{"formula": "K-Ag-Bi compound K₂AgBi", "sg": "Cmcm", "xc": "r2SCAN+rVV10", "net magnetic moment μ [Bohr magnetons per atom]": 0.0}
{"formula": "rubidium hexafluoroarsenate(V)", "sg": "R-3m", "xc": "r2SCAN+rVV10", "net magnetic moment μ [Bohr magnetons per atom]": 0.0}
{"formula": "TlBSe₂S", "sg": "Cc", "xc": "vdW-DF-cx", "net magnetic moment μ [Bohr magnetons per atom]": 0.0}
{"formula": "barium mercury germanide Ba₂HgGe", "sg": "Fm-3m", "xc": "r2SCAN meta-GGA", "net magnetic moment μ [Bohr magnetons per atom]": 0.0}
{"formula": "Ba-Pd-Hg compound BaPdHg₂", "sg": "Cmcm", "xc": "r2SCAN meta-GGA", "net magnetic moment μ [Bohr magnetons per atom]": 0.0}
{"formula": "strontium copper oxide SrCu₂O₄", "sg": "Fmmm", "xc": "r2SCAN meta-GGA", "net magnetic moment μ [Bohr magnetons per atom]": 0.0}
{"formula": "KCuF3", "sg": "P4/mbm", "xc": "DFT (PBE)", "net magnetic moment μ [Bohr magnetons per atom]": 0.0}
{"formula": "lithium copper oxide Li₃CuO₂", "sg": "Ibam", "xc": "r2SCAN meta-GGA", "net magnetic moment μ [Bohr magnetons per atom]": 0.0}
{"formula": "SmTmO2Cl2", "sg": "Pmma", "xc": "DFT (PBE)", "remark": "4f moments left out", "net magnetic moment μ [Bohr magnetons per atom]": 0.0}
{"formula": "SiAsH", "sg": "P3m1", "xc": "r2SCAN+rVV10", "net magnetic moment μ [Bohr magnetons per atom]": 0.0}
{"formula": "indium aluminum phosphide InAl₃P₄", "sg": "Pm", "xc": "HSE06 hybrid DFT", "net magnetic moment μ [Bohr magnetons per atom]": 0.0}
{"formula": "cesium silver niobium selenide Cs₂AgNbSe₄", "sg": "I-4", "xc": "r2SCAN+rVV10", "net magnetic moment μ [Bohr magnetons per atom]": 0.0}
{"formula": "Mg5Ni2Co3O9", "sg": "Pmm2", "xc": "r2SCAN meta-GGA", "net magnetic moment μ [Bohr magnetons per atom]": 0.0}
{"formula": "manganese dihydrogen pyrophosphate", "sg": "C2/c", "xc": "r2SCAN+U", "net magnetic moment μ [Bohr magnetons per atom]": 0.0}
{"formula": "osmium vanadium fluoride OsVF₆", "sg": "R-3", "xc": "r2SCAN+U", "net magnetic moment μ [Bohr magnetons per atom]": 0.1}
{"formula": "Rb₂Fe₄Se₃S₃", "sg": "Pm", "xc": "HSE06 hybrid DFT", "net magnetic moment μ [Bohr magnetons per atom]": 0.0}
{"formula": "AuGaTe2", "sg": "I-42d", "xc": "r2SCAN+rVV10", "net magnetic moment μ [Bohr magnetons per atom]": 0.0}
{"formula": "orthorhombic perovskite CeMnO₃", "xc": "r2SCAN+U", "net magnetic moment μ [Bohr magnetons per atom]": 1.0}
{"formula": "barium osmium phosphide BaOs₂P₂", "sg": "I4/mmm", "xc": "DFT (PBE)", "net magnetic moment μ [Bohr magnetons per atom]": 0.0}
{"formula": "calcium titanium nickel silicide Ca₃Ti₃Ni₄Si₄", "sg": "P-3m1", "xc": "DFT (PBE)", "net magnetic moment μ [Bohr magnetons per atom]": 0.0}
{"formula": "strontium tellurite", "sg": "P2₁3", "xc": "DFT (PBE)", "net magnetic moment μ [Bohr magnetons per atom]": 0.0}
{"formula": "potassium calcium tantalum oxide K₂CaTa₂O₇", "sg": "I4/mmm", "xc": "r2SCAN meta-GGA", "net magnetic moment μ [Bohr magnetons per atom]": 0.0}
{"formula": "lithium barium germanide Li₂BaGe₂", "sg": "I4/mmm", "xc": "r2SCAN meta-GGA", "net magnetic moment μ [Bohr magnetons per atom]": 0.0}
{"formula": "Mn2ScOsO6", "sg": "R3", "xc": "r2SCAN+U", "net magnetic moment μ [Bohr magnetons per atom]": 0.0}